Calculated properties

We ran r2SCAN+rVV10 on wurtzite GaN with Sc on 50% of the cation sites ((0001) film at -2% biaxial strain, one quasi-random Ga24Sc24N48 cell) (remark: not checked against measurements) and found that its thickness coupling coefficient kt² is 11.7 %. When interstitial He at the coherent twin boundary on (111) in InAs in F-43m (a rotation twin, charge 0) is calculated with PBEsol on r2SCAN geometries (remark: not checked against measurements), the minimum segregation energy over the fault sites (E<sub>seg</sub> < 0 when bound) is -0.160 eV. We ran harmonic transition-state theory on optB88-vdW//rev-vdW-DF2 on C–O bond scission in cyclo[CH(O)CHCHCHCH]* to give C5H5* and O* on Mo(111) (remark: the same calculation in rev-vdW-DF2 missed its lab check on barriers) and found that its log10 of the forward rate constant in s⁻¹ at 200 °C is 10.4, its log10 of the forward rate constant in s⁻¹ at 300 °C is 10.9, its log10 of the forward rate constant in s⁻¹ at 400 °C is 11.3 and its 300 °C reverse rate constant per site at unit coverages, log10(k/s⁻¹) is -2.8. We ran r2SCAN ΔSCF on r2SCAN+rVV10 geometries on an S atom (in O2S; bonded to 2 O) of reacted SO2Cl2 (split into O2S (on Cu) and 2 × Cl (on Cu)) on clean Cu(111) (coverage 1.14 per nm²) (remark: its lab check passed, but had no case like this; other products may be lower) and found that its S 2p3/2 core-level binding energy relative to E<sub>F</sub> (calibrated against one experimental peak) is 163.70 eV. When the reaction H2S → SH* + H* (dissociative adsorption) on (0001)-oriented SiO<sub>2</sub> in the α-quartz phase with an uncovered, siloxane-bridged surface (1.44 nm² cell) is calculated with HSE06-D3(BJ)//r2SCAN+rVV10 with a ωB97M-V cluster correction (remark: r2SCAN+rVV10 missed its lab check on barriers; may be largely strain; the products lie above the transition state; the saddle covers only part of the step; the saddle may be that of another motion), the forward barrier from the adsorbed state is 2.30 eV and the relative energy of the TS (separated reactants = 0) is 2.10 eV. When MoCl5 adsorbed on a full inhibitor layer of ethanol (bound by EtOH + OH* → C2H5O* + H2O; 5.4 per nm²) on amorphous Al<sub>2</sub>O<sub>3</sub> with 7.2 OH per 100 Å² of surface (1.11 nm² cell) is calculated with transition-state theory on rev-vdW-DF2//r2SCAN+rVV10 (remark: not checked against measurements; one patch of a glass that a learned potential made; the slab has a lower form; with estimated vibrations), the log10[k<sub>des</sub>,mol (s⁻¹)] at 250 °C is 12.6. When Er-substituted wurtzite AlN (25% cation-site substitution) (stress-free, one quasi-random Al36Er12N48 cell, single domain) is calculated with HSE (remark: the same calculation in r2SCAN+rVV10 missed its lab check), the d33 piezoelectric coefficient is 12.1 pm/V, the d31 piezoelectric coefficient is -5.1 pm/V, the d15 piezoelectric coefficient is -4.0 pm/V and the effective thin-film piezoelectric constant d33,f, clamped in plane, along c is 7.37 pm/V. When the reaction HCl* → Cl* + H* on Si-terminated CoSi2(111) precovered with 5.4 SiCl per nm² (1.12 nm² cell) is calculated with RPBE//rev-vdW-DF2, the reverse activation barrier from the separately adsorbed products is 0.80 eV, the saddle-point energy with respect to the gaseous reactant is 0.48 eV and the transition-state destabilization relative to the clean surface, both energies referenced to the gas (positive = less stable) is 0.11 eV. When the antiphase boundary on (110) in InP in F-43m (after sliding sideways from the ideal structure, under 3% compressive strain along the plane's normal, counting the work against that constant stress) is calculated with PBEsol on r2SCAN geometries (remark: not checked against measurements), the fault energy per unit area is 386 mJ/m². When the isolated neutral Ne–W diatomic system (lowest electronic state found, relative to the separate atoms) is calculated with scalar-relativistic r2SCAN (remark: not checked against measurements; lacks spin-orbit coupling, which matters here), the energy relative to the separated atoms at R = 0.8 Å is 195.8 eV, the energy relative to the separated atoms at R = 0.9 Å is 121.4 eV, the energy relative to the separated atoms at R = 1 Å is 77.76 eV, the energy relative to the separated atoms at R = 1.1 Å is 50.71 eV, the energy relative to the separated atoms at R = 1.2 Å is 33.62 eV and the energy relative to the separated atoms at R = 1.3 Å is 21.81 eV. When aluminum nitride (AlN) in No. 186 (wurtzite structure, under a constant hydrostatic pressure of 8 GPa, in tension along [2-1-10], other stresses relaxed, stress and strain counted from the hydrostatic state) is calculated with r²SCAN, the true stress in tension at 13.8% strain is 32.4 GPa, the true stress in tension at 14.4% strain is 32.6 GPa and the true stress in tension at 14.7% strain is 32.4 GPa. We ran LDA on (Zn, Zr)-codoped w-AlN with Zn on 12.5% and Zr on 12.5% of cation sites (stress-free, one quasi-random Al36Zn6Zr6N48 cell) and found that its clamped static relative permittivity perpendicular to the c axis is 9.82 and its ε<sub>zz</sub> (static, z ∥ c) at constant strain is 14.67. We ran HSE on Sb on Si's site next to interstitial Si in diamond cubic Si in Fd-3m (charge 0, spin 1/2, about Cs symmetry, nucleus: Si with 4 Si at 2.33 to 2.36 Å, 5.25 Å from the atom with the most spin, mean of 2 alike) (remark: the isotropic part lacks core polarization) and found that its ²⁹Si A-tensor principal component of least magnitude is -18.6 MHz, its median-magnitude eigenvalue of A(²⁹Si) is -18.9 MHz and its ²⁹Si A-tensor eigenvalue of greatest magnitude is -23.4 MHz. We ran ωB97M-V//ωB97X-D3(BJ) on the gas-phase dissociative ionization e⁻ + CoOF → CoF + O⁺ + 2 e⁻ (remark: not checked against measurements; a ground state's spin is unsure; spin-contaminated) and found that its thermochemical onset at 0 K is 17.90 eV. We ran ωB97M-V//ωB97X-D3(BJ) on gaseous W(CO)4(OH2) (name: aquatetracarbonyltungsten) and found that its C 2p contribution to the orbital occupied by the extra electron at the optimized anion geometry is 42 %, its W 5d contribution to the orbital occupied by the extra electron at the optimized anion geometry is 24 %, its O 2p contribution to the orbital occupied by the extra electron at the optimized anion geometry is 17 %, its W 6s contribution to the orbital occupied by the extra electron at the optimized anion geometry is 4 %, its contribution from outside the free atoms' occupied shells to the extra electron's orbital in the optimised anion is 9 % and its r<sub>rms</sub> (added-electron orbital, anion at its optimized geometry) is 2.2 Å. When a regular Sn-Al bond with added H near the interface of amorphous Al2O3 on SnO(001) (0.7 Å into the SnO from interface 1) is calculated with HSE06+D3(BJ) (remark: one site in one model; the passivant doesn't stay bonded at the defect; the defect moves or rebonds away from this site; not checked against measurements), the binding energy (positive if bound) relative to interstitial H 5.3 Å into the SnO (Fermi level at the VBM of SnO) is 0.74 eV, the binding energy (positive if bound) relative to interstitial H 5.3 Å into the SnO (Fermi level at mid-gap of SnO) is 0.74 eV and the binding energy (positive if bound) relative to interstitial H 5.3 Å into the SnO (Fermi level at the CBM of SnO) is 0.74 eV. We ran PBE0-D3(BJ) on the gas-phase reaction Mo(EtCp)2H2 → Mo(EtCp)2H + H (remark: not checked against measurements) and found that its DH_298 (bond dissociation enthalpy) is 268.4 kJ mol⁻¹ and its ΔS<sub>rxn</sub> at 298 K and 1 bar is 124 J/(mol K). When a substrate-free layer, 4.04 nm thick, parallel to the (111) plane of nickel disilicide (NiSi<sub>2</sub>) in No. 225 (39 atomic layers, both faces Si-terminated and cut 0.78 Å above the next Ni layer, 300 K, current along [10-1], by projection on atomic spheres) is calculated with r²SCAN, the fraction of the ballistic conductance carried by layer 37 from the top (Si) is 0.9 %, the fraction of the ballistic conductance carried by layer 38 from the top (Ni) is 5.3 % and the fraction of the ballistic conductance carried by layer 39 from the top (Si) is 2.2 %. We ran PBEsol + defect scattering theory on hafnium incorporated on the aluminum sublattice (Hf<sub>Al</sub>) in scandium trialuminide (Al<sub>3</sub>Sc) in No. 221 (remark: not checked against measurements) and found that its Δρ<sub>0</sub>/c in the dilute limit is 31.0 μΩ cm per at.%. When Mo(CO)6 on an a-HfO2 surface with an OH density of 6.7 nm⁻² (0.84 intact molecules per nm²) is calculated with RPA@PBEsol//r2SCAN+rVV10 (remark: not checked against measurements; one small patch, and a learned potential made the glass), the energy of adsorption, negative when adsorption is favorable is -0.58 eV. When tetragonal (P42/nmc) ZrO2 with Ca on 3.12% of the cation sites and Mo on 3.12% of the cation sites (stress-free, one quasi-random Zr30CaMoO64 cell) is calculated with r2SCAN+rVV10 (remark: this method missed its lab check), the mean static dielectric constant at fixed strain is 41.1, the lowest principal low-frequency permittivity at constant strain, electronic plus ionic is 20.5, the intermediate principal low-frequency dielectric constant at constant strain, ionic plus electronic is 49.1 and the largest principal static ε<sub>r</sub> at constant strain is 53.6. We ran r²SCAN on a Zn atom (bonded to 4 O; 3.21 Å from the defect) at interstitial H (charge -1; as a hydroxyl; nearest metals In at 2.3 Å, In at 2.7 Å, Zn at 2.8 Å, In at 2.8 Å and Zn at 3.0 Å) in amorphous oxide of In and Zn in the atomic ratio 1:1 (remark: such values missed their lab check; a learned potential made the glass; it may ionize in a larger cell; metals trap two of the electrons, and in HSE06 such forms are almost never as stable as charge +1; includes a lasting rearrangement of the glass) and found that its ⁶⁷Zn quadrupolar coupling constant C_Q is 13.6 MHz and its quadrupole asymmetry parameter η is 0.81. When an O atom (bonded to 1 Ga and 2 Zn; 3.89 Å from the defect) at interstitial H (charge +1; as a hydroxyl; nearest metals Ga at 2.4 Å, Zn at 2.5 Å, Ga at 2.7 Å, Ga at 2.8 Å and Zn at 2.8 Å) in amorphous oxide of Ga and Zn in the atomic ratio 2:1 is calculated with HSE06 on r2SCAN geometries (remark: such values missed their lab check; a learned potential made the glass; the sign means little, as η is near 1), the electric quadrupole coupling constant C_Q of the O-17 nucleus is -4.56 MHz. When the reaction Ru(EtCp)2 → C14H17Ru* + H* (by C-H scission, and then H2O leaves to the gas; Ru(EtCp)2 = bis(ethylcyclopentadienyl)ruthenium) at a full inhibitor layer of bis(dimethylamino)dimethylsilane (bound by SiMe2(NMe2)2 + H* → SiC4H12N* + C2H7N; 1.4 per nm²) on Cu<sub>2</sub>O(100) surface bearing 5.6 bridging OH groups per nm², representing the native oxide of copper (1.43 nm² cell) is calculated with r2SCAN+rVV10, the Bader charge of the reacting Cu atom at the transition state is 0.54 e, the Bader charge of the reacting O atom at the transition state is -1.17 e, the Bader charge of the reacting C atom at the transition state is -0.43 e and the Bader charge of the reacting H atom at the transition state is 0.43 e.